DFT results

LDA run on GeSiC2 (space group Ama2), (100) surface, 13.2 Å film finished: DOS within ~0.2 eV of EF = 0.245 states/eV per atom
WC run on ZnNi7 (space group Fm-3m), platinum at the nickel position (next to 12 Ni), site fraction 1/28 (remark: doubtful) finished: total spin magnetic moment of the cell = 12.85 Bohr magnetons